DFT results

formula  space group  system  functional  remark  result
ordered Mg0.6Zn0.4S0.2Te0.8  Cm  -  vdW-DF3-opt1  -  me* 0.15 m_e
SnKH  Ama2  -  N12-SX  -  theoretical band gap 0.97 eV
Y2CS  R-3m  -  vdW-DF3-opt1  -  cell volume per atom 18.5 Å^3/atom
HfAl2ZnN4  I-42m  -  HSE06 hybrid DFT  -  theoretical minimum direct band gap 4.438 eV; G_Hill 79.70 GPa; Young's modulus (Voigt–Reuss–Hill average) 208.7 GPa; C11 234.7 GPa; C12 149.9 GPa; C13 150.2 GPa
Nb2YKCs2O8  P3m1  -  HSE06+BSE  -  ground-state direct-exciton binding energy 1.712 eV; E_opt (first bright exciton) 4.790 eV; n(589 nm) with excitonic effects 1.891
SnZnAgRu  F-43m  -  HSEsol  -  theoretical band gap 0.00 eV
EuOH  R-3m  -1.5% biaxial strain in the (0001) plane  DFT (PBEsol)  -  strain perpendicular to the (0001) plane 1.053 %
ZnCsSbBr5Cl  P1  -  DFT (PBEsol)  -  enthalpy of formation -1.12 eV per atom
GaPd  Pm-3m  -  optB88-vdW  without LO-TO splitting  highest phonon wavenumber at q = 0 (without LO–TO splitting) 140 1/cm
ordered Hf0.5Zr0.5GeO4  Cm  pressure: 20 GPa  r2SCAN meta-GGA  -  unit-cell parameter a 10.34 Å; b 3.733 Å; lattice parameter c 7.462 Å; theoretical density 6.717 g/cc; average nearest-neighbor distance 1.856 Å; shortest center-to-vertex distance in the O coordination polyhedron 1.805 Å
Sr4PbSe5  I4/m  -  MACE-MPA-0 (machine-learned potential)  -  G_Hill 27.52 GPa; Young's modulus (Voigt–Reuss–Hill average) 68.34 GPa; C11 90.27 GPa; C12 23.62 GPa; C13 17.76 GPa; C33 98.43 GPa
Pt2IrCr3Zr6  Cmmm  -  r2SCAN meta-GGA  -  enthalpy of formation -0.44 eV per atom